Computed values

* Er2Cu2O5 (Pna21, no. 33): DFT-r2SCAN bulk modulus K 138 GPa
* InGa6 (P4/nbm, no. 125): DFT-r2SCAN d_NN(Ga–Ga) 2.54 Å, In–Ga nearest-neighbor distance 3.13 Å
* Na3AuS2 (R-3c, no. 167): r2SCAN shifted to the HSE06 gap RI at 589 nm (polarization ⊥ c) 2.00, c-axis refractive index at 589 nm 2.43
* C14H6BiClN2O4 (P-1, no. 2): r2SCAN+rVV10 electron effective mass along a direction 18° from [01−1] 4.5 mₑ, electron effective mass along a direction 14° from [011] 5.5 mₑ, electron mass in a direction 8° away from the perpendicular to the b–c plane 13 mₑ
* Ni3Ir2Pt2 (C2/m, no. 12): DFT-r2SCAN logarithmic derivative of the magnetic moment with respect to volume 2.74, K 250 GPa
* Cs2SbI5 (I4mm, no. 107): r2SCAN+rVV10 Sb–I nearest-neighbor distance 2.74 Å, Cs–I nearest-neighbor distance 4.01 Å
* BaSrRh2Ge2 (P4mm, no. 99): r2SCAN+rVV10 (remark: metallic, and in good metals electrons carry most of the heat) bulk-to-shear modulus ratio 1.37, compressional wave velocity 3.31 km s⁻¹, sound velocity v_T (shear mode) 2.01 km s⁻¹, Debye velocity 2.22 km s⁻¹, Debye temp. 222 K, minimum lattice contribution to the thermal conductivity 0.46 W/m·K
* SrAu3Sb (Cmcm): r2SCAN+rVV10 electric field gradient V_zz at Sr -1.57 ×10²¹ V/m², EFG asymmetry (Sr) 0.06, magnitude of e²qQ/h at the Sr site 11.6 MHz, highest-frequency Sr NQR line 1.93 MHz, electric field gradient V_zz at Sb 4.08 ×10²¹ V/m², EFG asymmetry (Sb) 0.37
* Ba2ThUS6 (P21/c, no. 14): r2SCAN+rVV10 absolute difference between majority- and minority-spin VBM energies 1.40 eV, width of the fully spin-polarized energy window above the CBM 0.75 eV
* Lu2Pd2Pb (P4/mbm): DFT-r2SCAN L* value 79, CIELAB a* (+ red, − green) 1, b* (CIELAB color) 1, chroma (C*_ab) 1
* Sr3Sc4O9 (R3, no. 146): r2SCAN + spin-orbit coupling valence-band spin splitting 0.00 meV, conduction-band spin splitting 0.00 meV
* CaMg4Sn5 (P4/mmm, no. 123): DFT-r2SCAN plasma frequency 7.83 eV, root mean square (RMS) electron velocity on the Fermi surface 11.3 ×10⁵ m/s, product of resistivity and mean free path 9.44 ×10⁻¹⁶ Ω m², lowest Drude plasma frequency 5.66 eV, maximum Drude plasma frequency 8.72 eV, electrical resistivity times electron mean free path (ρ·λ) for transport along the best axis 7.94 ×10⁻¹⁶ Ω m²
* NiTeSe (P3m1, no. 156): DFT-HSE06 theoretical band gap E_g 0.00 eV
* Cu2AgGa2 (Cmmm, no. 65): DFT-r2SCAN partial DOS of Cu 3d states at E_F per eV and Cu atom 0.084, partial DOS of Ag 4d states at E_F per eV and Ag atom 0.038, partial DOS of Ga 4s states at E_F per eV and Ga atom 0.077, partial DOS of Ga 4p states at E_F per eV and Ga atom 0.31
* Zr2Co2Ga (C2/c): DFT-r2SCAN Ga 4p PDOS per atom integrated over occupied states 2.6, centre of gravity of the occupied Ga 4p states with respect to the Fermi energy -2.94 eV
* Y5Ge2Bi (I4/mcm): DFT-r2SCAN partial DOS of Y 4d states at E_F per eV and Y atom 0.86, partial DOS of Ge 4s states at E_F per eV and Ge atom 0.009, partial DOS of Ge 4p states at E_F per eV and Ge atom 0.16, partial DOS of Bi 6s states at E_F per eV and Bi atom 0.006, partial DOS of Bi 6p states at E_F per eV and Bi atom 0.063
* Fe5Si (Cmmm, no. 65): DFT-r2SCAN mass density 7.36 g/cm3
* CaSc6Se8 (Fm-3m, no. 225): DFT-r2SCAN DOS at E_F 0.38 per eV per atom
* CeFe9Si4 (I4/mcm, no. 140): DFT-r2SCAN partial DOS of Ce 5d states at E_F per eV and Ce atom 0.62, partial DOS of Ce 4f states at E_F per eV and Ce atom 2.26, partial DOS of Fe 3d states at E_F per eV and Fe atom 0.60, partial DOS of Si 3p states at E_F per eV and Si atom 0.38
* K3Ca2VF9 (P-3m1, no. 164): r2SCAN+U CBM effective mass 0.56 mₑ
* MgZnPtO4 (Imma): DFT-r2SCAN mean atoms-in-molecules (AIM) basin volume for Mg 4.4 Å^3, mean atoms-in-molecules (AIM) basin volume for Zn 11.0 Å^3, mean atoms-in-molecules (AIM) basin volume for Pt 12.5 Å^3, mean atoms-in-molecules (AIM) basin volume for O 12.2 Å^3
* LiLuP4O12 (C2/c, no. 15): DFT-r2SCAN mean atoms-in-molecules (AIM) basin volume for Li 3.1 Å^3, mean atoms-in-molecules (AIM) basin volume for Lu 11.7 Å^3, mean atoms-in-molecules (AIM) basin volume for P 2.8 Å^3, mean atoms-in-molecules (AIM) basin volume for O 15.7 Å^3
* HfNb4Sb4 (I4/m, no. 87): DFT-r2SCAN theoretical fundamental gap including spin–orbit effects 0.00 eV
* CuAgAuZn (I-4m2): DFT-r2SCAN plasma frequency 9.22 eV, root mean square (RMS) electron velocity on the Fermi surface 13.4 ×10⁵ m/s, product of resistivity and mean free path 7.84 ×10⁻¹⁶ Ω m², lowest Drude plasma frequency 9.15 eV, maximum Drude plasma frequency 9.34 eV, electrical resistivity times electron mean free path (ρ·λ) for transport along the best axis 7.55 ×10⁻¹⁶ Ω m²